Computed values

## NiSi2 (space group I4/mmm)
DFT (PBE) results
density of states within about 0.2 eV of the Fermi energy: 0.548 states/eV per atom
mean Fermi speed: 6.246 10⁵ m/s
E − E_fluorite: 362.4 meV/atom

## Hf2AgCd (space group P4mm), under biaxial strain of +3% in the (001) plane, other dimensions fixed
DFT (PBE) results
remark: doubtful: differences from other cells or methods may come from unequal k-meshes, smearings or other settings
lowest zone-centre optic mode frequency (negative when imaginary): 72.94 cm⁻¹

## TaMoN2 (space group P-3m1)
DFT (PBEsol) results
formation energy: -0.86 eV/atom

## GeSiC2 (space group P-6m2), +1% uniaxial strain along [0001]
PBEsol+D3(BJ)-ATM results
hole conductivity effective mass (directional harmonic mean): 0.499 m0